unfunctionalized NiAl(110), ordered monolayer of the thiol C6HF5S (R-SH → RS* + ½ H2, R = pentafluorophenyl), 3.46 × 10¹⁴ molecules/cm², 2 per cell; optB88-vdW on rev-vdW-DF2 geometries (remark: not checked against measurements; noisy by about 0.05 eV); work function of the uncoated surface 4.89 eV
adsorbate-free Ir(111) surface, ordered monolayer of the carboxylic acid C5H10O2 (R-COOH → RCOO* + ½ H2, R = butyl), 4.49 × 10¹⁴ molecules/cm², 2 per cell; r2SCAN+rVV10 on rev-vdW-DF2 geometries (remark: not checked against measurements); work function of the uncoated surface 5.64 eV
adsorbate-free Pt(111) surface, ordered monolayer of the phosphonic acid C12H11O3P (R-PO(OH)2 → RPO3H* + ½ H2, R = biphenyl-4-yl), 3.75 × 10¹⁴ molecules/cm², 1 per cell; optB88-vdW on rev-vdW-DF2 geometries (remark: not checked against measurements; noisy by about 0.05 eV); work function of the uncoated surface 6.00 eV
bare Ti(0001), ordered monolayer of the thiol C12H26S (R-SH → RS* + ½ H2, R = dodecyl), 5.39 molecules per nm², 2 per cell; r2SCAN+rVV10 on rev-vdW-DF2 geometries (remark: not checked against measurements; r2SCAN+rVV10's magnetism here may be an artefact); work function of the uncoated surface 4.62 eV
adsorbate-free W(110) surface, ordered monolayer of the sulfonic acid C18H38O3S (R-SO3H → RSO3* + ½ H2, R = octadecyl), 3.54 × 10¹⁴ molecules/cm², 1 per cell; optB88-vdW on rev-vdW-DF2 geometries (remark: not checked against measurements; noisy by about 0.05 eV); work function of the uncoated surface 5.06 eV
bare Ni(111), ordered monolayer of the carboxylic acid C5H10O2 (R-COOH → RCOO* + ½ H2, R = butyl), 3.85 molecules per nm², 1 per cell; optB88-vdW on rev-vdW-DF2 geometries (remark: not checked against measurements; noisy by about 0.05 eV); work function of the uncoated surface 5.39 eV
bare WC(0001), ending in W, ordered monolayer of the phosphonic acid C6H7O3P (R-PO(OH)2 → RPO3H* + ½ H2, R = phenyl), 4.55 molecules per nm², 2 per cell; optB88-vdW on rev-vdW-DF2 geometries (remark: not checked against measurements; noisy by about 0.05 eV); work function of the uncoated surface 5.10 eV
adsorbate-free β-phase Mo<sub>2</sub>N(001), ordered monolayer of the carboxylic acid C19H38O2 (R-COOH → RCOO* + ½ H2, R = octadecyl), 3.69 × 10¹⁴ molecules/cm², 2 per cell; optB88-vdW on rev-vdW-DF2 geometries (remark: not checked against measurements; r2SCAN+rVV10's magnetism here may be an artefact; noisy by about 0.05 eV); work function of the uncoated surface 4.15 eV
clean Ta-terminated θ-TaN(0001), ordered monolayer of the phosphonic acid C4H11O3P (R-PO(OH)2 → RPO3H* + ½ H2, R = butyl), 3.36 × 10¹⁴ molecules/cm², 1 per cell; r2SCAN+rVV10 on rev-vdW-DF2 geometries (remark: not checked against measurements); work function of the uncoated surface 5.24 eV
bare Rh(111), ordered monolayer of the phosphonic acid C12H27O3P (R-PO(OH)2 → RPO3* + H2, R = dodecyl), 4.02 molecules per nm², 1 per cell; optB88-vdW on rev-vdW-DF2 geometries (remark: not checked against measurements; noisy by about 0.05 eV); work function of the uncoated surface 5.46 eV
bare Ta(110), ordered monolayer of the carboxylic acid C12H24O2 (R-COOH → RCOO* + ½ H2, R = undecyl), 4.35 molecules per nm², 1 per cell; r2SCAN+rVV10 on rev-vdW-DF2 geometries (remark: not checked against measurements); work function of the uncoated surface 5.01 eV
bare RuAl(110), ordered monolayer of the thiol C18H38S (R-SH → RS* + ½ H2, R = octadecyl), 3.19 molecules per nm², 2 per cell; optB88-vdW on rev-vdW-DF2 geometries (remark: not checked against measurements; r2SCAN+rVV10's magnetism here may be an artefact; noisy by about 0.05 eV); work function of the uncoated surface 4.92 eV
unfunctionalized RuO<sub>2</sub>(110), ordered monolayer of the carboxylic acid C7H6O2 (R-COOH → RCOO* + H*, R = phenyl, H* on a surface anion), 2.55 × 10¹⁴ molecules/cm², 1 per cell; rev-vdW-DF2 (remark: not checked against measurements; r2SCAN+rVV10's magnetism here may be an artefact); work function of the uncoated surface 5.68 eV
clean β-Mo<sub>2</sub>N-structure W<sub>2</sub>N(001), tetragonal phase, ordered monolayer of the amine C18H39N (R-NH2 → RNH2*, R = octadecyl), 5.46 × 10¹⁴ molecules/cm², 1 per cell; BEEF-vdW on rev-vdW-DF2 geometries (remark: not checked against measurements); work function of the uncoated surface 4.18 eV
adsorbate-free Al(111) surface, ordered monolayer of the phosphonic acid C11H25O3P (R-PO(OH)2 → RPO3H* + ½ H2, R = undecyl), 3.63 × 10¹⁴ molecules/cm², 1 per cell; rev-vdW-DF2 (remark: not checked against measurements); work function of the uncoated surface 4.30 eV